Formula	Space group	Case	Theory	Remark	Result
BaMnFeP2O8	R3	-	CHGNet 0.3.0 (machine-learned potential)	not the ground state; without LO-TO splitting	highest optical phonon frequency at Γ 1030 cm-1
Hf1 Mg1 N2	P3m1	under biaxial strain of -1.5% in the (11-20) plane	HSE06	-	cell volume per atom 12.1 Å³/atom
SrCu3Sn4O12	Im-3	-	B3PW91	-	net magnetization 0.15 μB/atom
Pt3Si	C2/m	-2% biaxial strain in the (100) plane	PBEsol	-	cell volume per atom 14.4 Å³/atom
V3Si2C2N3	R3m	-	r2SCAN	doubtful	net magnetization 0.27 μB/atom
Al2 S2 Se3	Cm	uniaxial strain ε = -1% along [010]	r2SCAN+D3(BJ)	doubtful	orientationally averaged effective hole mass (harmonic average) 2.343 m_e
N1 O1 Sb1	I212121	uniaxial strain ε = -4.5% along [001]	HSE06	-	electron effective mass m* 0.45 m_e
Cs2 I5 Sc1	P4/mmm	uniaxial strain ε = +0.75% along [001]	HSE06	-	cell volume per atom 52.0 Å³/atom
Hf2PdN	Cmcm	-	HSE12s	-	D(E) averaged from about 0.2 eV below to about 0.2 eV above EF 0.538 states/eV per atom
Cu3 Pt4 W1	I4/mmm	-	HSE06	-	theoretical band gap Eg 0.00 eV
Ag1 Hf2 Sb1 Ti4	Pm	-	HSE06	-	D(E) averaged from about 0.2 eV below to about 0.2 eV above EF 0.648 states/eV per atom
Hg1 Se2 Zn1	P63mc	-	Stillinger-Weber (force field)	-	isotropic shear modulus μ (Hill approximation) 22.44 GPa; modulus of elasticity (Hill average) 59.75 GPa; elastic tensor component C11 100.2 GPa; elastic tensor component C12 47.42 GPa; elastic tensor component C13 38.57 GPa; elastic tensor component C33 84.48 GPa